First-principles data

We ran r²SCAN+rVV10 on orthorhombic Ba3SiBr2 (space group Immm, #71) and found that its modulus of rigidity is 13 GPa and its Young's modulus E is 33 GPa.

We ran r²SCAN+rVV10 on monoclinic NdBrF2 (space group P21/m, #11) and found that its modulus of rigidity is 27 GPa and its Young's modulus E is 71 GPa.

We ran DFT-r2SCAN on L10 MnGa (space group P4/mmm, #123) and found that its modulus of rigidity is 69 GPa and its Young's modulus E is 168 GPa.

When monoclinic Sr2Ag2ZrS5 (space group C2/m, #12) is calculated with DFT-r2SCAN, the modulus of rigidity is 31 GPa and the Young's modulus E is 80 GPa.